| crystal | system | method | remark | zinc-67 quadrupolar coupling C_Q [MHz] |
|---|---|---|---|---|
| amorphous InGaZnO4 | Zn atom (bonded to 5 O; 3.95 Å from the defect) at an O vacancy holding one H (charge -1; as H on metal; the missing O was bonded to 1 In, 1 Ga and 2 Zn; nearest metals Ga at 1.7 Å, Zn at 2.0 Å, Zn at 2.4 Å, In at 3.1 Å and Ga at 3.2 Å) | HSE06 on r2SCAN geometries | such values missed their lab check; a learned potential made the glass; it may ionize in a larger cell; metals trap two of the electrons, and in HSE06 such forms are almost never as stable as charge +1 | 15.8 |